MgLiNaGe (F-43m, cubic) by r²SCAN+rVV10 -> volume 18.3 Å³ per atom
Au4Mo5O17 (P-1) by DFT-HSE06 -> volume 23.4 Å³ per atom